First-principles data

| formula | space group | system | method | remark | formation energy [eV per atom] |
|---|---|---|---|---|---|
| Mo₂Pd₃ | I4/mmm | - | PET-OMat-S (machine-learned potential) | - | -0.06 |
| MgWSe₄ | P2/c | - | r2SCAN | - | -0.54 |
| Zr₄Mo₄Si₃Ge | Pm | - | r2SCAN | - | -0.74 |
| Pb₄SnSe₃TeS | Pm | - | r2SCAN | doubtful: it includes the strain energy of another functional's geometry | -0.56 |
| TaNbMo₂Se₈ | Cm | - | MACE-MPA-0 (machine-learned potential) | doubtful: it includes the strain energy of another functional's geometry | -0.73 |
| CdSn₇O₈ | Pmm2 | nanosheet, 1 layer | LDA | - | -1.33 |
| Sr₂MgBi₂ | Cmc2₁ | - | PBEsol | - | -0.81 |
| Ru3Ga | P63/mmc | - | LAK | - | 0.02 |
| Hf₂Zr₇ | P6̄2m | - | WC | doubtful: it includes the strain energy of another functional's geometry | 0.03 |
| Na₅AuBr₄ | C2/m | - | SOGGA | - | -1.26 |
| Cs2ZnSnTe3Se | Cm | - | HSE06 | - | -0.80 |
| HfTi₂Ga₂ | P4/mbm | - | HSE06 | doubtful: it includes the strain energy of another functional's geometry | -0.45 |
| Cd3HgS3Se | Cm | - | LDA | doubtful: it includes the strain energy of another functional's geometry | -0.56 |
| La₂Pt₂In | P4/mbm | - | PET-MAD-S 1.6 (machine-learned potential) | - | -1.17 |
| Sc₄TaPN₄ | Immm | - | MACE-MPA-0 (machine-learned potential) | - | -1.61 |
| FeCoNi₃ | R3m | - | PBEsol | - | 0.00 |
| CdGeTeO₆ | P312 | - | r2SCAN+rVV10 | - | -1.51 |
| La4ZnCd2HgSi4 | C2 | - | r2SCAN | - | -0.61 |
| Fe₂Pd₈Sb | C2/m | - | PET-OMat-S (machine-learned potential) | - | -0.20 |
| Co₄Zn | I4/m | - | HSE06 | doubtful: it includes the strain energy of another functional's geometry | -0.07 |
| RuCo4Si5 | P4/mmm | - | HSE06 | doubtful: it includes the strain energy of another functional's geometry | -0.26 |
| RhPt₂Al₃ | P4/mmm | - | r2SCAN | - | -1.04 |
| Pd₃Te | I4̄ | - | HSE06 | doubtful: it includes the strain energy of another functional's geometry | -0.45 |
| KReClF₅ | I4mm | - | SevenNet-0 (machine-learned potential) | - | -2.17 |
| KBiTe₂ | R3̄m | - | PBEsol | - | -0.60 |
| RhCo₂Al₃ | P4/mmm | - | MACE-MPA-0 (machine-learned potential) | - | -0.76 |
| Na5InO4 | Pmmn | - | r2SCAN+D4 | - | -1.58 |
| Co5InAl4 | P4/mmm | - | PET-OMat-S (machine-learned potential) | - | -0.44 |
| BeZnSe₂ | Pmn2₁ | - | HSE06 | - | -0.88 |
| Li₄SeO₅ | C2/c | - | r2SCAN | - | -1.79 |
| YSc₂N | R3̄m | - | r2SCAN | - | -0.98 |
| MnFe₂Pd₃Ni₃ | R32 | - | r2SCAN | - | -0.07 |